Simulation summary

crystal; symmetry; functional; remark; result
RuPtZnAl intermetallic; F-43m; MACE-MPA-0 (machine-learned potential); -; "Hill-averaged shear modulus G_H 88.25 GPa; Young's modulus (Voigt–Reuss–Hill average) 231.3 GPa; c11 290.4 GPa; c12 160.2 GPa; c44 108.2 GPa; Voigt-Reuss-Hill Poisson ratio ν_VRH 0.311"
ZrTiMoPd intermetallic; F-43m; PET-MAD-S 1.6 (machine-learned potential); -; "Hill-averaged shear modulus G_H 72.99 GPa; Young's modulus (Voigt–Reuss–Hill average) 187.7 GPa; c11 247.7 GPa; c12 95.45 GPa; c44 70.98 GPa; Voigt-Reuss-Hill Poisson ratio ν_VRH 0.286"
GeMoO2; R-3m; SevenNet-0 (machine-learned potential); doubtful: it relaxed to a cell whose proportions differ from the given one's by over 8%; "Hill-averaged shear modulus G_H 37.43 GPa; Young's modulus (Voigt–Reuss–Hill average) 96.90 GPa; c11 59.93 GPa; c12 21.45 GPa; c13 94.30 GPa; c33 569.7 GPa"
BrCl3ORbV; P1; HSE; -; "Hill-averaged shear modulus G_H 2.19 GPa; Young's modulus (Voigt–Reuss–Hill average) 5.51 GPa; ω_max(Γ) of the simulation cell 1114 cm⁻¹; mixing enthalpy with respect to C2 RbVOBr4 and C2 RbVOCl4 2.107 meV per atom; Voigt-Reuss-Hill Poisson ratio ν_VRH 0.257; longitudinal wave velocity of the polycrystalline aggregate 1.596 km s⁻¹"